First-principles data

Task: estimate the hybrid DFT (HSE06) result for Ba1 Pd1 Se4 Y2 (Cmcm).
Answer: computed electronic band gap 1.11 eV

Q: What does hybrid DFT (HSE06) give for Ni9 Si2 Sn1 (P4/mmm)?
A: The computed electronic band gap is 0.00 eV.